Relaxed structures from a DFT study of the reaction Al-N + H2 → Al-H + H-N of one molecule with one Al-N bond in amorphous Al3O3N

They can include metastable forms, forms that only their symmetry keeps from distorting, and reference structures, such as a clean host or a free molecule. Many lattices were held, and may come from another functional. Learned potentials proposed many of the starting structures, and made any amorphous part.

A cell of the film with the gas or its products, at a minimum along the reaction's path (48 Al, 2 H, 16 N and 48 O atoms), relaxed in r2SCAN+rVV10:
114
Lattice="10.7766 0.1565 -0.1228 0.1554 10.5228 -0.1041 -0.1265 -0.1055 10.3936" pbc="T T T"
O 0.729 7.29 -0.046
Al 1.276 9.162 -0.046
O 10.645 2.136 0.249
O 1.881 0.219 0.535
N 9.755 4.832 0.58
N 5.931 1.464 0.718
Al 3.401 4.538 0.698
Al 10.296 6.603 0.797
N 2.158 3.158 0.944
Al 7.711 0.828 0.966
O 8.961 7.691 1.035
Al 0.403 3.561 1.075
Al 7.235 8.268 1.058
O 4.806 9.188 1.164
O 10.366 10.123 1.155
Al 5.707 3.239 1.448
N 3.133 6.249 1.474
Al 4.659 7.32 1.65
Al 10.389 1.258 1.812
O 1.893 8.685 1.81
O 8.706 1.975 1.899
Al 5.125 0.318 1.991
N 7.704 9.854 1.986
Al 8.872 3.891 2.112
O 7.083 4.028 2.132
Al 9.43 9.042 2.084
N 6.445 7.011 2.176
Al 2.357 10.321 2.221
O 3.553 1.02 2.372
O 4.323 3.699 2.394
O 0.325 6.346 2.483
Al 2.927 2.673 2.627
O 10.565 3.427 2.648
Al 1.921 7.108 2.579
O 0.913 0.829 3.074
Al 6.974 5.496 3.108
H 4.884 9.517 3.223
O 8.753 5.325 3.332
O 4.35 7.811 3.457
O 6.063 1.076 3.626
O 9.698 8.242 3.641
H 4.984 10.139 3.63
Al 7.448 10.333 3.718
Al 10.027 6.461 3.857
Al 6.046 7.62 3.912
O 2.791 9.991 4.138
N 2.139 2.828 4.303
Al 0.408 3.519 4.428
O 1.987 7.348 4.35
O 8.809 0.111 4.691
Al 1.811 0.941 4.722
O 0.452 5.248 4.819
N 6.223 5.971 4.759
Al 3.33 8.452 4.754
N 7.024 8.876 4.813
Al 8.965 8.823 5.17
Al 5.739 1.455 5.334
O 3.406 5.188 5.529
Al 1.861 6.052 5.532
O 9.139 6.88 5.664
Al 9.07 1.445 5.834
O 4.978 2.966 5.809
N 10.177 2.997 5.751
Al 3.215 3.381 5.783
O 0.527 0.655 5.916
O 7.331 2.016 5.951
Al 7.533 6.163 6.009
Al 4.857 6.035 6.135
O 4.943 0.107 6.167
N 4.22 7.86 6.322
O 2.748 1.623 6.404
Al 5.997 9.01 6.467
O 10.176 8.963 6.519
O 7.732 4.537 6.645
Al 1.021 2.229 6.872
Al 6.365 3.322 6.983
O 1.818 3.846 6.994
Al 9.382 4.038 6.979
O 6.686 7.27 7.129
N 1.412 6.786 7.169
Al 10.264 7.157 7.242
O 2.347 9.757 7.195
Al 0.579 10.112 7.233
O 7.45 9.779 7.377
Al 3.6 0.424 7.492
O 9.448 0.745 7.455
O 5.325 4.905 7.56
Al 2.756 8.068 7.608
N 10.17 5.369 7.984
Al 1.277 5.13 8.089
Al 9.13 9.639 8.158
O 6.061 1.966 8.283
O 9.081 7.849 8.448
O 4.933 9.98 8.448
O 0.731 1.727 8.546
O 8.894 3.161 8.555
Al 7.406 7.46 8.745
Al 6.51 0.033 8.871
O 3.358 1.558 9.039
Al 9.707 1.637 9.039
O 0.098 9.669 8.957
Al 8.923 4.793 9.304
Al 5.565 5.325 9.303
O 7.371 5.718 9.326
N 2.842 8.295 9.431
O 2.327 5.117 9.497
Al 4.904 2.21 9.57
O 8.22 0.521 9.659
Al 4.707 8.663 9.741
N 6.677 8.771 9.776
Al 1.835 1.62 10.028
O 4.907 6.793 10.05
Al 2.361 6.737 10.208
N 4.917 3.912 10.272

A cell of the film after the reaction (48 Al, 2 H, 16 N and 48 O atoms), relaxed in r2SCAN+rVV10:
114
Lattice="10.7766 0.1565 -0.1228 0.1554 10.5228 -0.1041 -0.1265 -0.1055 10.3936" pbc="T T T"
O 0.689 7.285 -0.066
Al 1.193 9.177 -0.03
O 10.658 2.134 0.192
O 1.886 0.208 0.526
N 9.726 4.809 0.547
N 5.883 1.42 0.743
Al 3.39 4.535 0.711
Al 10.287 6.564 0.773
Al 7.678 0.856 0.941
N 2.143 3.143 0.93
O 8.96 7.666 0.994
Al 7.254 8.316 1.048
O 10.453 10.088 1.035
Al 0.386 3.559 1.064
O 4.677 9.179 1.113
Al 5.686 3.216 1.48
N 3.134 6.259 1.46
Al 10.383 1.231 1.739
Al 4.611 7.387 1.693
O 8.709 2 1.826
O 1.855 8.665 1.822
N 7.856 9.877 1.918
Al 9.509 9.031 1.989
Al 5.096 0.216 2.097
Al 8.835 3.915 2.091
O 7.04 4.072 2.148
N 6.419 7.109 2.172
Al 2.361 10.296 2.207
O 3.546 0.995 2.415
O 4.285 3.7 2.391
O 0.342 6.278 2.444
Al 2.908 2.648 2.616
O 10.532 3.448 2.628
Al 1.917 7.09 2.584
O 0.881 0.814 3.034
Al 6.938 5.588 3.098
H 5.703 9.559 3.142
O 8.725 5.376 3.291
O 4.274 7.823 3.47
O 6.086 1.159 3.625
O 9.815 8.25 3.553
Al 7.398 10.335 3.603
Al 10.041 6.449 3.819
Al 5.993 7.822 3.876
O 2.775 10.006 4.127
N 2.105 2.823 4.286
Al 0.379 3.517 4.399
O 1.936 7.352 4.359
O 8.793 0.154 4.625
Al 1.772 0.943 4.685
N 6.191 6.114 4.735
Al 3.279 8.472 4.748
O 0.437 5.237 4.804
N 7.225 8.877 4.833
Al 9.155 8.876 5.055
Al 5.709 1.437 5.321
O 3.385 5.186 5.509
Al 1.836 6.043 5.529
O 9.159 6.905 5.619
N 10.137 3.014 5.723
H 7.193 9.478 5.676
Al 9.03 1.468 5.793
O 4.943 2.949 5.801
Al 3.188 3.382 5.764
O 0.495 0.67 5.885
O 7.295 2.026 5.973
Al 7.507 6.264 5.981
O 4.904 0.07 6.143
Al 4.833 6.046 6.103
N 4.126 7.849 6.342
O 2.715 1.637 6.39
O 10.2 8.988 6.495
O 7.687 4.599 6.587
Al 0.982 2.249 6.829
Al 5.658 8.976 6.826
Al 9.328 4.071 6.93
Al 6.334 3.336 6.956
O 1.785 3.856 6.981
N 1.366 6.774 7.157
Al 10.233 7.158 7.213
O 6.593 7.303 7.158
O 2.305 9.769 7.182
Al 0.554 10.178 7.247
O 9.394 0.747 7.412
O 7.357 9.796 7.365
Al 3.536 0.444 7.469
O 5.296 4.886 7.533
Al 2.658 8.068 7.615
N 10.128 5.373 7.964
Al 1.234 5.13 8.088
Al 9.084 9.641 8.1
O 6.004 1.921 8.294
O 4.899 9.863 8.345
O 9.018 7.858 8.381
O 0.709 1.67 8.487
O 8.849 3.163 8.503
Al 7.36 7.454 8.77
Al 6.49 0.082 8.886
O 0.04 9.681 8.936
O 3.342 1.502 9.035
Al 9.666 1.637 8.998
Al 8.891 4.783 9.276
Al 5.531 5.304 9.277
O 7.341 5.707 9.31
N 2.776 8.298 9.42
O 2.278 5.111 9.501
O 8.191 0.549 9.634
Al 4.865 2.194 9.599
Al 4.637 8.625 9.748
N 6.637 8.801 9.774
Al 1.796 1.6 10.014
O 4.881 6.79 9.955
Al 2.324 6.74 10.204
N 4.903 3.897 10.279

A cell of the film with the gas or its products, at a minimum along the reaction's path (48 Al, 2 H, 16 N and 48 O atoms), relaxed in r2SCAN+rVV10:
114
Lattice="10.7766 0.1565 -0.1228 0.1554 10.5228 -0.1041 -0.1265 -0.1055 10.3936" pbc="T T T"
O 0.679 7.292 -0.013
Al 1.196 9.184 -0.016
O 10.597 2.132 0.237
O 1.816 0.237 0.567
N 9.703 4.806 0.575
N 5.885 1.449 0.713
Al 3.372 4.566 0.683
Al 10.262 6.562 0.8
N 2.118 3.18 0.938
Al 7.662 0.782 0.973
Al 0.359 3.552 1.072
O 8.929 7.633 1.137
Al 7.206 8.245 1.062
O 10.365 10.084 1.108
O 4.747 9.213 1.154
Al 5.658 3.242 1.393
N 3.142 6.312 1.473
Al 10.354 1.23 1.786
Al 4.543 7.485 1.807
O 1.86 8.688 1.842
O 8.664 1.929 1.903
Al 5.018 0.324 1.964
N 7.739 9.802 2.002
Al 8.831 3.841 2.115
O 7.037 3.987 2.107
N 6.3 6.968 2.104
Al 9.474 9.027 2.115
Al 2.298 10.327 2.256
O 3.476 1.033 2.364
O 4.29 3.709 2.366
O 0.302 6.278 2.483
Al 2.885 2.693 2.621
O 10.533 3.399 2.637
Al 1.858 7.105 2.58
H 8.078 7.205 3.047
O 0.826 0.803 3.098
Al 6.893 5.452 3.076
O 8.717 5.228 3.344
O 4.447 8.128 3.504
O 5.821 0.762 3.608
O 9.935 8.309 3.692
Al 7.41 10.273 3.717
H 8.059 7.423 3.755
Al 9.999 6.432 3.867
Al 6.067 7.644 3.899
O 2.763 10.039 4.142
N 2.091 2.823 4.298
O 2.085 7.336 4.329
Al 0.365 3.518 4.419
O 8.793 0.108 4.649
Al 1.743 0.949 4.728
N 6.179 5.976 4.724
O 0.449 5.248 4.82
Al 3.343 8.539 4.8
N 7.056 8.856 4.853
Al 9.031 8.855 5.159
Al 5.606 1.325 5.292
O 3.379 5.16 5.534
Al 1.86 6.066 5.526
O 9.121 6.859 5.632
O 4.913 2.882 5.718
N 10.138 2.985 5.739
Al 9.023 1.429 5.809
O 7.237 1.923 5.837
Al 3.169 3.359 5.779
O 0.469 0.641 5.928
Al 7.509 6.121 5.976
Al 4.831 6.022 6.126
O 4.858 0.018 6.196
O 2.696 1.604 6.408
N 4.19 7.838 6.351
Al 5.973 8.956 6.473
O 7.701 4.471 6.561
O 10.146 8.949 6.557
Al 0.975 2.219 6.876
Al 6.312 3.252 6.882
O 1.784 3.824 7.017
Al 9.345 4.019 6.97
O 6.658 7.211 7.105
N 1.376 6.774 7.168
O 2.298 9.732 7.184
Al 10.22 7.139 7.25
Al 0.537 10.121 7.264
O 9.367 0.729 7.44
O 7.385 9.742 7.402
Al 3.541 0.397 7.51
O 5.31 4.801 7.463
Al 2.718 8.05 7.633
N 10.126 5.351 7.978
Al 1.238 5.122 8.091
O 6.011 1.941 8.238
Al 9.069 9.61 8.161
O 0.683 1.675 8.536
O 8.857 3.138 8.537
O 9.015 7.816 8.454
O 4.878 9.988 8.496
Al 7.321 7.418 8.746
Al 6.456 0.006 8.888
O 10.799 9.84 8.851
O 3.299 1.554 9.037
Al 9.652 1.604 9.03
Al 5.52 5.275 9.187
Al 8.88 4.763 9.297
O 7.327 5.666 9.296
Al 4.859 2.199 9.529
O 2.258 5.136 9.525
N 2.75 8.349 9.456
O 4.829 6.798 9.636
O 8.164 0.507 9.664
Al 4.656 8.626 9.71
N 6.646 8.751 9.798
Al 1.786 1.618 10.035
N 4.866 3.906 10.226
Al 2.328 6.771 10.204

A cell of the film after the reaction (48 Al, 2 H, 16 N and 48 O atoms), relaxed in r2SCAN+rVV10:
114
Lattice="10.7766 0.1565 -0.1228 0.1554 10.5228 -0.1041 -0.1265 -0.1055 10.3936" pbc="T T T"
O 0.638 7.333 0.039
Al 1.147 9.223 0.035
O 10.636 2.114 0.222
O 1.851 0.241 0.574
N 9.706 4.8 0.622
Al 3.387 4.61 0.703
N 5.906 1.586 0.782
Al 10.205 6.582 0.825
Al 7.649 0.825 0.944
N 2.153 3.209 0.922
Al 0.395 3.545 1.033
Al 7.231 8.427 1.024
O 8.885 7.676 1.107
O 10.428 10.06 1.142
O 4.701 9.367 1.176
Al 5.702 3.38 1.456
N 3.125 6.346 1.483
H 6.469 6.27 1.454
Al 10.407 1.248 1.81
O 8.683 1.926 1.888
N 6.169 7.148 1.878
Al 4.382 7.686 1.851
O 1.966 8.68 1.875
Al 5.025 0.452 1.997
N 7.776 9.881 2.013
Al 8.909 3.738 2.116
Al 9.465 9.029 2.135
O 7.115 4.134 2.175
Al 2.362 10.344 2.265
O 3.473 1.116 2.393
O 4.29 3.778 2.39
O 0.232 6.293 2.516
Al 2.876 2.763 2.648
O 10.635 3.255 2.567
Al 1.808 7.092 2.611
O 0.853 0.731 3.127
H 8.008 6.722 3.323
O 5.838 0.781 3.637
Al 7.294 5.21 3.558
O 4.58 8.099 3.564
O 9.003 4.731 3.684
O 9.826 8.253 3.695
Al 7.404 10.253 3.736
Al 6.24 7.491 3.788
Al 9.906 6.389 3.924
O 2.855 10.056 4.145
N 2.057 2.849 4.314
O 2.122 7.366 4.33
Al 0.29 3.554 4.409
O 8.771 0.095 4.687
Al 1.766 0.945 4.728
O 0.48 5.284 4.835
N 6.198 5.904 4.812
Al 3.416 8.543 4.796
N 7.078 8.777 4.798
Al 8.99 8.813 5.172
Al 5.606 1.344 5.309
Al 1.862 6.114 5.543
O 3.367 5.18 5.564
O 4.908 2.897 5.729
O 9.116 6.823 5.685
Al 9.025 1.425 5.828
N 10.157 2.97 5.778
Al 3.152 3.377 5.785
O 0.494 0.614 5.926
O 7.238 1.956 5.852
Al 7.507 6.155 6.111
O 4.875 0.02 6.198
Al 4.813 6.036 6.154
O 2.711 1.606 6.4
N 4.186 7.85 6.368
Al 5.987 8.943 6.408
O 7.724 4.481 6.624
O 10.123 8.932 6.575
Al 0.986 2.207 6.87
Al 6.316 3.268 6.892
Al 9.379 4.02 7.003
O 1.801 3.81 7.059
O 6.633 7.267 7.121
N 1.377 6.799 7.198
Al 10.198 7.144 7.305
O 2.302 9.751 7.258
O 7.378 9.792 7.334
Al 0.531 10.121 7.282
O 9.381 0.716 7.445
Al 3.541 0.427 7.522
O 5.321 4.799 7.458
Al 2.741 8.061 7.66
N 10.156 5.355 8.025
Al 1.265 5.132 8.095
Al 9.038 9.583 8.151
O 6.027 1.987 8.274
O 0.709 1.627 8.527
O 8.909 7.8 8.458
O 4.867 10.083 8.521
O 8.903 3.137 8.562
Al 6.466 0.091 8.808
Al 7.148 7.437 8.824
O 10.778 9.813 8.868
O 3.325 1.634 9.049
Al 9.675 1.586 9.029
Al 5.562 5.292 9.15
Al 8.903 4.757 9.323
O 7.359 5.642 9.318
O 5.162 6.961 9.369
O 2.284 5.182 9.534
N 2.818 8.311 9.498
Al 4.88 2.266 9.586
O 8.174 0.571 9.651
Al 4.69 8.725 9.71
N 6.678 8.952 9.799
Al 1.813 1.626 10.032
Al 2.247 6.795 10.247
N 4.904 4.004 10.265

A cell of the film with the gas or its products, at a minimum along the reaction's path (48 Al, 2 H, 16 N and 48 O atoms), relaxed in r2SCAN+rVV10:
114
Lattice="10.8523 -0.1464 0.0521 -0.1467 10.4098 0.0056 0.0527 0.005 10.5906" pbc="T T T"
Al 4.627 2.73 0.07
N 0.241 4.33 0.168
O 4.035 1.089 0.305
Al 2.393 0.358 0.397
O 9.164 2.337 0.438
O 5.59 9.625 0.622
N 0.83 1.209 0.778
Al 1.97 4.58 0.778
N 4.8 6.614 0.837
Al 3.138 7.526 0.839
Al 10.173 -0.118 1.012
Al 0.605 7.236 1.101
N 9.838 6.191 1.349
O 7.688 8.113 1.351
O 5.057 3.443 1.635
N 2.939 9.349 1.601
O 7.099 1.732 1.746
N 2.036 6.262 1.795
Al 6.153 7.385 1.848
N -0.072 8.874 1.796
Al 4.888 5.179 2.042
Al 10.201 4.464 2.135
Al 8.803 2.191 2.22
Al 9.201 7.673 2.159
Al 4.687 9.885 2.201
O 2.136 3.611 2.252
O 9.179 0.362 2.393
Al 1.142 2.188 2.395
O 8.453 3.968 2.384
O 6.494 5.83 2.578
O 10.418 2.667 2.736
Al 5.858 2.327 2.832
Al 1.483 9.484 2.847
O 5.518 8.509 3.087
O 1.589 0.837 3.363
O 5.212 0.751 3.413
O 3.885 5.195 3.496
Al 2.026 5.344 3.509
Al 7.475 4.78 3.576
O 0.244 4.961 3.64
O 8.621 8.079 3.811
Al 8.675 9.849 3.84
N 6.187 3.536 4.229
O 7.691 0.541 4.595
O 8.805 5.357 4.621
N 1.598 9.124 4.635
Al 4.487 4.117 4.763
Al 5.646 7.987 4.779
O 9.956 10.248 4.945
Al 0.931 0.523 4.995
O 8.676 2.897 5.017
Al 10.105 4.028 5.021
O 3.39 2.859 5.061
O 6.71 6.658 5.088
Al 5.922 0.444 5.239
Al 8.6 6.967 5.281
O 4.021 7.832 5.328
O 0.165 2.274 5.372
N 1.914 6.009 5.391
Al 9.225 1.294 5.468
Al 1.057 7.68 5.653
Al 7.117 3.14 5.815
Al 3.067 9.28 5.779
O 4.16 0.366 5.948
O 6.19 9.222 5.905
O 10.184 7.535 6.064
O 4.725 5.156 6.165
Al 3.502 6.459 6.37
O 6.394 1.674 6.489
Al 3.117 1.97 6.506
O 1.722 0.74 6.665
Al 6.343 5.885 6.695
N 10.413 4.293 6.912
Al 1.363 4.987 6.887
O 8.154 6.707 7.063
O 9.306 1.299 7.181
Al 0.155 2.592 7.198
N 7.253 4.325 7.175
N 2.105 8.408 7.184
O 1.945 3.318 7.324
O 5.437 7.185 7.563
Al 8.949 5.176 7.722
Al 9.532 7.894 7.745
Al 6.478 8.748 7.698
O 8.234 9.187 7.735
O 4.185 2.498 7.917
N 2.715 5.775 8.017
Al 1.41 9.941 7.994
Al 5.672 1.543 8.085
H 8.623 2.494 8.371
O 10.615 9.297 8.374
Al 9.444 0.101 8.47
Al 3.533 4.169 8.475
O 5.486 10.203 8.479
Al 2.42 7.434 8.711
O 0.128 1.767 8.789
O 10.037 6.484 8.769
H 8.74 2.883 9.001
Al 6.813 4.083 8.955
O 5.287 5.005 9.105
O 2.551 10.228 9.323
O 6.705 7.936 9.433
O 8.324 4.843 9.508
Al 5.296 6.804 9.487
N 6.306 2.406 9.638
O 3.936 8.064 9.576
Al 4.366 9.84 9.826
N 8.698 -0.028 10.229
O 3.239 3.784 10.232
Al 9.827 5.461 10.239
Al 0.023 2.552 10.336
O 1.618 7.561 10.254
Al 7.685 1.581 10.623
Al 7.279 9.111 10.568

A cell of the film after the reaction (48 Al, 2 H, 16 N and 48 O atoms), relaxed in r2SCAN+rVV10:
114
Lattice="10.8523 -0.1464 0.0521 -0.1467 10.4098 0.0056 0.0527 0.005 10.5906" pbc="T T T"
Al 4.591 2.684 0.045
Al 7.621 1.538 0.053
O 4.013 1.051 0.295
N 0.178 4.305 0.252
Al 2.37 0.323 0.394
O 9.143 2.311 0.429
O 5.578 9.618 0.628
N 0.799 1.2 0.742
Al 1.934 4.528 0.781
N 4.811 6.604 0.838
Al 3.126 7.494 0.824
Al 0.568 7.157 1.013
Al 10.022 10.249 1.01
N 9.804 6.16 1.393
O 7.691 8.113 1.394
O 5.069 3.407 1.593
N 2.922 9.32 1.608
N -0.058 8.831 1.741
O 7.122 1.665 1.77
N 2.029 6.224 1.751
Al 6.166 7.356 1.859
Al 4.917 5.145 2.001
Al 10.22 4.455 2.139
Al 8.823 2.142 2.233
O 2.139 3.546 2.246
Al 9.218 7.661 2.182
Al 4.671 9.845 2.198
O 9.238 0.324 2.436
Al 1.108 2.15 2.384
O 8.472 3.91 2.383
O 6.486 5.818 2.618
Al 5.855 2.289 2.794
Al 1.45 9.438 2.836
O 10.406 2.645 2.858
O 5.535 8.491 3.098
O 5.181 0.732 3.386
O 1.482 0.791 3.384
O 3.905 5.154 3.442
Al 7.493 4.74 3.537
Al 2.063 5.346 3.462
O 0.291 4.957 3.628
O 8.697 8.073 3.855
Al 8.685 9.853 3.904
N 6.186 3.509 4.171
O 7.661 0.555 4.587
O 8.823 5.311 4.577
N 1.553 9.078 4.631
Al 4.503 4.11 4.725
Al 5.706 7.981 4.792
Al 10.115 3.959 4.92
Al 0.87 0.46 5.042
O 3.402 2.874 5.095
O 8.656 2.886 5.132
O 9.872 10.199 5.138
Al 5.877 0.402 5.188
O 6.804 6.693 5.151
N 2.059 6.027 5.307
Al 8.662 6.905 5.291
O 4.074 7.849 5.334
O 0.081 2.158 5.51
Al 9.129 1.26 5.668
Al 7.02 3.046 5.746
Al 1.096 7.623 5.658
Al 3.041 9.246 5.753
O 4.126 0.318 5.875
O 6.2 9.23 5.917
O 4.862 5.142 6.111
O 10.231 7.432 6.154
O 6.231 1.653 6.404
Al 3.646 6.448 6.352
Al 3.205 1.89 6.496
O 1.762 0.716 6.672
N 10.634 4.339 6.706
Al 1.563 4.966 6.724
Al 6.475 5.849 6.735
O 8.269 6.451 7.087
Al 0.326 2.709 7.203
N 2.095 8.388 7.176
O 2.046 3.315 7.333
N 7.122 4.114 7.275
O 8.805 1.336 7.362
H 8.112 3.826 7.37
O 5.51 7.135 7.556
Al 9.513 5.297 7.742
Al 6.448 8.758 7.713
O 8.222 9.086 7.721
Al 9.556 7.917 7.806
N 2.78 5.761 7.943
O 4.208 2.442 7.955
Al 1.412 9.915 7.987
Al 5.748 1.56 8.086
O 10.585 9.363 8.353
Al 9.341 0.112 8.474
Al 3.545 4.141 8.479
O 5.488 10.214 8.467
O 0.033 1.839 8.702
Al 2.466 7.402 8.68
H 9.399 4.123 8.883
O 10.006 6.548 8.935
O 5.183 4.973 9.07
Al 6.751 4.136 9.164
O 2.535 10.19 9.324
O 6.682 7.971 9.44
Al 5.342 6.768 9.518
O 3.967 8.041 9.546
N 6.326 2.379 9.666
Al 4.368 9.827 9.813
O 7.756 5.15 10.112
O 3.193 3.74 10.223
O 1.646 7.519 10.212
N 8.689 -0.064 10.253
Al 10.827 2.414 10.348
Al 9.504 5.346 10.328
Al 7.27 9.091 10.607
